Computed values

Within PBEsol, a neutral As-on-Al antisite (site 3 of 3) in Ga2Al3P4As (space group Cm) (30-atom cell) is found to have an avg. 1NN radial relaxation around the defect (+ outward, − inward) of 0.118 angstrom and a maximum displacement of a host atom from its unrelaxed position of 0.126 angstrom. A slab cut parallel to the (11-20) plane of NiAl (about 8 Å thick ({110} on the underlying cubic axes)) was studied in PBE, where its cell parameter a equals 4.209 angstrom, its unit-cell parameter b equals 4.731 angstrom, its mean distance to the closest neighbouring atom equals 2.455 angstrom and its distance between the outermost atomic planes equals 6.938 angstrom. ordered CsO3Br0.5Cl0.5 (space group Cm) was studied in HSE06@PBE, where its calculated lowest direct bandgap equals 5.614 eV. Within rev-vdW-DF2, I substituting for Se in WMoSe2Te2 (space group P-6m2) (1 in 8) is found to have a cell parameter a of 3.432 angstrom, a lattice parameter c of 13.69 angstrom, an average distance from the impurity site to the 3 nearest atoms of 2.800 angstrom and an atomic volume change ΔΩ/Ω_0 of 1.722 %. Within PBE, a (0 1 0)-oriented surface of RuNiSi2 (space group Pmn2_1) (10.9 Å film) is found to have a mean distance to the closest neighbouring atom of 2.336 angstrom, a separation of the film's two opposite outermost atomic planes of 9.814 angstrom and a minimum interatomic distance of 2.285 angstrom. Within PW91, ordered Hf1.5Zr1.5N2 (space group Cm) is found to have a heat of formation of -1.56 eV per atom. Within r2SCAN, the (10-10) surface of wurtzite GaP (space group P63mc) (13.3 Å film) is found to have an electron affinity of 3.84 eV. Experimentally, GaP (F-43m) has an electron affinity of 4 eV (300 K). Within r2SCAN, a (0 1 0)-oriented surface of ordered NiGe0.5Si0.5 (space group Pmc2_1) (17.2 Å film) is found to have a density of states within about 0.2 eV of the Fermi energy of 0.419 states/eV per atom. HgZnS2 (space group P3m1) was studied in PET-MAD-S 1.6 (machine-learned potential), where its heat of formation equals -0.59 eV per atom. Within r2SCAN, LaCoSi (space group P4/nmm) is found to have a V/N of 20.1 Å^3/atom. Within revTPSS, a (1 0 0)-oriented surface of BaZnOS (space group Cmcm) (3.9 Å film) is found to have a valence band maximum below the vacuum level of 4.84 eV. Within SCAN, SnSiO4 (space group C2221) is found to have a calculated largest energy gap near the Fermi level of 3.605 eV and a calculated highest occupied to lowest unoccupied eigenvalue gap of 3.605 eV.